Calculated properties

Formula  Space group  System  Functional  Surface energy σ [J/m2]
Ca1 Co1 Sb2  P4/nmm, #129  (101) face, d_slab = 7.8 Å  PBEsol  0.70